[PBEsol ΔSCF on r2SCAN+rVV10 geometries] gaseous (benzene)(1,3-cyclohexadiene)ruthenium (Ru(C6H6)(chd)), C atom (bonded to 2 H and 2 C; one of 2 alike), molecule in isolation (remark: its lab check passed, but lacked some of these elements): C 1s CEBE (vs. vacuum, calibrated to one measured line) = 289.85 eV, C 1s core-level shift with respect to C bound to 4 H atoms in gaseous CH₄ = -0.99 eV
[PBEsol ΔSCF on r2SCAN+rVV10 geometries] pristine Mo(110), C atom (bonded to H, O and 2 C) of intact adsorbed AlMe2(OiPr), surface coverage 0.89 nm⁻² (remark: its lab check passed, but had no case like this; at best metastable, as a reacted form is lower): C 1s BE (vs. EF, one-point calibration to experiment) = 286.29 eV
[PBEsol ΔSCF on r2SCAN+rVV10 geometries] pristine Ir(111), C atom (bonded to O and S, and to Ir of the surface) of intact adsorbed COS, surface coverage 0.98 nm⁻² (remark: its lab check passed, but had no case like this; at best metastable, as a reacted form is lower): C 1s BE (vs. EF, one-point calibration to experiment) = 286.43 eV
[r2SCAN ΔSCF on r2SCAN+rVV10 geometries] clean (001)-oriented C54 TiSi₂ surface, C atom (bonded to 2 H, C and Ga, and to Ti of the surface) of intact adsorbed GaEt3, surface coverage 0.64 nm⁻² (remark: its lab check passed, but had no case like this; the thin slab distorts; the surface is metastable, as it has a lower form; at best metastable, as a reacted form is lower): C 1s BE (vs. EF, one-point calibration to experiment) = 284.11 eV
[PBEsol ΔSCF on r2SCAN+rVV10 geometries] am-SiO₂ with a surface OH concentration of 4.1 per nm², C atom (in CH2O; bonded to 2 H and O, and to O of the surface) of reacted HCHO (inserted into a surface Si-O bond), surface coverage 0.69 nm⁻² (remark: its lab check passed, but had no case like this; one small patch, and a learned potential made the glass; the surface is metastable, as it has a lower form; other products may be lower): C 1s core-level binding energy (CLBE, from the surface's pre-adsorption vacuum level, aligned to one measured peak) = 294.22 eV
[PBEsol ΔSCF on r2SCAN+rVV10 geometries] pristine Cu(111), C atom (in C4H13AlN; bonded to 2 H, N and C) of reacted AlH3(NEtMe2) (split into C4H13AlN (on Cu) and H (on Cu)), surface coverage 1.14 nm⁻² (remark: its lab check passed, but had no case like this; other products may be lower; the hole is probably overscreened in this small cell): C 1s BE (vs. EF, one-point calibration to experiment) = 286.30 eV
[r2SCAN ΔSCF on r2SCAN+rVV10 geometries] AlN(101̄0) with one NH₂ adsorbed at each top-layer Al site and one H at each top-layer N site, C atom (in C4H10Al; bonded to 3 H and C; one of 2 alike) of the adsorbed product of the step N-H* + AlEt3 → N-AlEt2* + C2H6, surface coverage 1.08 nm⁻² (remark: its lab check passed, but had no case like this; the product may have lower forms): C 1s core-level binding energy (CLBE, from the surface's pre-adsorption vacuum level, aligned to one measured peak) = 288.95 eV
[r2SCAN ΔSCF on r2SCAN+rVV10 geometries] bare W(110), C atom (bonded to H and 2 C, and to W of the surface) of intact adsorbed acetylacetone (enol), coverage 0.88 per nm² (remark: its lab check passed, but had no case like this): C 1s BE (vs. EF, one-point calibration to experiment) = 284.08 eV
[HSE06 ΔSCF on r2SCAN+rVV10 geometries] F-covered Si(100)-p(2×1) with all dimers doubly occupied (one F per dimer Si), C atom (in CH3AlCl; bonded to 3 H and Al) of reacted AlMe2Cl (split into CH3AlClF (with F from the slab, on F) and CH3 (on Si)), surface coverage 0.85 nm⁻² (remark: its lab check passed, but had no case like this; other products may be lower): C 1s core-level binding energy (CLBE, from the surface's pre-adsorption vacuum level, aligned to one measured peak) = 289.83 eV
[RPBE ΔSCF on r2SCAN+rVV10 geometries] clean NiSi(010) (Pnma setting, b the shortest axis), C atom (in CH3In; bonded to 3 H and In) of reacted InMe3 (split into CH3In (on Ni and Si) and 2 × CH3 (on Si)), surface coverage 0.89 nm⁻² (remark: its lab check passed, but had no case like this; the thin slab distorts; the surface is metastable, as it has a lower form; other products may be lower): C 1s BE (vs. EF, one-point calibration to experiment) = 283.70 eV
[HSE06 ΔSCF on r2SCAN+rVV10 geometries] hydroxyl-terminated hexagonal La₂O₃(0001) with a surface OH density of 10.0 nm⁻², C atom (in C9H17N2Zr; bonded to H, 2 C and Zr; one of 5 alike) of the adsorbed product of the step O-H* + ZrCp(NMe2)3 → O-Zr(C5H5)(NMe2)2* + HNMe2, surface coverage 0.83 nm⁻² (remark: its lab check passed, but had no case like this; one of several forms of this termination; the surface is metastable, as it has a lower form; the product may have lower forms; a little less sure, as it converged slowly): C 1s core-level binding energy (CLBE, from the surface's pre-adsorption vacuum level, aligned to one measured peak) = 288.53 eV
[PBEsol ΔSCF on r2SCAN+rVV10 geometries] bare (101̄0) face of GaN, C atom (bonded to 2 H, O and C) of intact adsorbed EtOH, surface coverage 1.01 nm⁻² (remark: its lab check passed, but had no case like this; at best metastable, as a reacted form is lower): C 1s core-level binding energy (CLBE, from the surface's pre-adsorption vacuum level, aligned to one measured peak) = 291.56 eV